First-principles data

Q: What does r²SCAN give for BaRu2O6 [P-31m, #162]?
A: The electron effective mass in the ab plane is 19 m0 and the conduction-band effective mass along c is 3.7 m0.

Q: What does r²SCAN+rVV10 give for Sb2Te5 [C2/m, #12]?
A: The electron m* (∥ b) is 0.11 m0, the electron effective mass at 9° from c* is 0.15 m0 and the conduction-band effective mass at 9° from the a axis is 0.99 m0.

Q: What does r²SCAN+U give for AuU(PO4)2 [C2/m, #12]?
A: The electron effective mass along a is 2.5 m0 and the electron m* (∥ b) is 6.3 m0.

Task: estimate the r²SCAN+rVV10 result for C9H6BrNO [P21/c, #14].
Answer: me* along [101] 1.9 m0, me* (24° from [001]) 21 m0 and electron m* (∥ b) 27 m0

Q: What does r²SCAN+rVV10 give for C4H12CaO10 [P-1, #2]?
A: The electron effective mass along a is 3.3 m0, the effective mass mn* for electrons 15° away from [01−1] is 5.9 m0 and the electron effective mass at 19° from the normal to the ac plane is 23 m0.

Q: What does r²SCAN+rVV10 give for K2CeTbTe4 [P2/m, #10]?
A: The electron effective mass along a is 7.1 m0, the electron m* (∥ b) is 9.2 m0 and the conduction-band effective mass normal to the (001) plane is 28 m0.

Task: estimate the r²SCAN+rVV10 result for Rb2TeS4 [C2/m, #12].
Answer: effective mass mn* for electrons 23° away from [101] 0.56 m0, effective mass mn* for electrons 19° away from [10−1] 1.5 m0 and electron m* (∥ b) 3.9 m0

Task: estimate the r²SCAN result for RbLiZn2O3 [P42/mnm].
Answer: electron effective mass in the ab plane 0.35 m0 and conduction-band effective mass along c 0.34 m0

Q: What does r²SCAN+rVV10 give for K2BiSbS4 [P2/m, #10]?
A: The electron m* (∥ b) is 0.20 m0, the electron effective mass along a is 0.20 m0 and the conduction-band effective mass normal to the (001) plane is 2.6 m0.

Task: estimate the r²SCAN+rVV10 result for LaCrTe3 [Pnma, #62].
Answer: electron m* (∥ b) 1.0 m0, conduction-band effective mass along c 2.4 m0 and electron effective mass along a 3.2 m0

Task: estimate the r²SCAN+U result for CrVO3 [R-3, #148].
Answer: electron effective mass in the ab plane 4.7 m0

Task: estimate the r²SCAN+rVV10 result for C15H12F2O2 [P-1, #2].
Answer: electron m* (∥ b) 5.0 m0 and conduction-band effective mass at 11° from the a axis 27 m0

Task: estimate the r²SCAN+rVV10 result for Cs10O3Br4 [I4/mmm, #139].
Answer: electron effective mass in the ab plane 0.39 m0 and conduction-band effective mass along c 0.53 m0

Task: estimate the r²SCAN+rVV10 result for KH2SI [Pmma, #51].
Answer: conduction-band effective mass along c 0.39 m0, electron effective mass along a 0.43 m0 and electron m* (∥ b) 0.52 m0

Task: estimate the r²SCAN+rVV10 result for C6H15SSb [P31c, #159].
Answer: electron effective mass in the ab plane 1.4 m0 and conduction-band effective mass along c 3.4 m0

Task: estimate the r²SCAN+U+rVV10 result for ordered Cs1.5Rb0.5MnCl4 [P-3m1, #164].
Answer: electron effective mass in the ab plane 0.51 m0 and conduction-band effective mass along c 0.57 m0

Task: estimate the r²SCAN+U result for bismuth ferrite (BiFeO3) [C2/m, #12].
Answer: conduction-band effective mass along c 3.0 m0, electron m* (∥ b) 9.4 m0 and electron effective mass perpendicular to the bc plane 30 m0

Task: estimate the r²SCAN+U result for LiNiO2 [C2/m].
Answer: effective mass mn* for electrons 4° away from [101] 1.6 m0, electron m* (∥ b) 2.1 m0 and effective mass mn* for electrons 4° away from [10−1] 8.8 m0

Task: estimate the r²SCAN result for titanium pyrophosphate (TiP2O7) [P21/c, #14].
Answer: electron m* (∥ b) 4.2 m0, conduction-band effective mass along c 5.4 m0 and electron effective mass perpendicular to the bc plane 9.8 m0

Q: What does r²SCAN give for Am3CmV4O16 [C222]?
A: The electron effective mass along a is 20 m0 and the electron m* (∥ b) is 30 m0.

Q: What does r²SCAN+U give for NaCuCoF5 [P-1, #2]?
A: The effective mass mn* for electrons 15° away from [101] is 7.3 m0, the electron effective mass at 9° from the normal to the ac plane is 22 m0 and the effective mass mn* for electrons 10° away from [10−1] is 32 m0.

Task: estimate the r²SCAN result for Ti3W(PO4)6 [R3, #146].
Answer: electron effective mass in the ab plane 19 m0 and conduction-band effective mass along c 16 m0

Q: What does r²SCAN+U give for LiCrSnF6 [P312]?
A: The electron effective mass in the ab plane is 2.2 m0 and the conduction-band effective mass along c is 1.5 m0.

Q: What does r²SCAN+rVV10 give for LaCuCl4 [I41/amd, #141]?
A: The conduction-band effective mass along c is 49 m0.